compound & symmetry & method & result & observed \\
\hline
Cu3SbS3 & R3c & r2SCAN meta-GGA & formation energy -0.26 eV/atom & Cu3SbS3 (phase not stated): formation enthalpy -189.3 kJ/mol (298 K, EMF) \\
tetragonal Mn4B & I4/mcm & r2SCAN meta-GGA & density 6.59 g/cm³; energy above competing phases 121 meV/atom; cohesive energy 3.89 eV/atom; states at Fermi level 0.34 per eV per atom & Mn4B (δ, Fddd): density 6.6 g/cm³ (directly measured, not X-ray, direct density measurement) \\
triclinic InTlCl2 & P-1 & r2SCAN meta-GGA & electronic permittivity by r2SCAN 5.66 & - \\
orthorhombic ZrP2 & Pnma & DFT-LDA & formation energy -1.12 eV/atom & - \\